cubic Xe (space group Fm-3m) by HLE16 → calculated smallest direct gap 8.551 eV; vs experiment: Xe (solid, Fm-3m): band gap 9.3 eV (55 K)
trigonal NbW3S3Se5 (space group P3m1), under 2 GPa pressure by GFN1-xTB (tight binding) → volume 17.2 Å³ per atom